compound  case  theory  remark  Arrhenius parameter Ea of molecular desorption at 250 °C [eV]  log10 of the molecular desorption rate constant in s⁻¹ at 150 °C  log10 of the molecular desorption rate constant in s⁻¹ at 250 °C  log10 of the molecular desorption rate constant in s⁻¹ at 350 °C  log10 of the molecular desorption rate constant in s⁻¹ at 450 °C
dried amorphous SiO2, with strained, exposed Si and 1.4 free OH per nm²  GeCl4 adsorbed, 1.45 nm² cell  transition-state theory on HSE06-D3(BJ)//r2SCAN+rVV10  not checked against measurements; one patch of a glass that a learned potential made; the slab has a lower form  0.60  8.8  10.2  11.1  11.7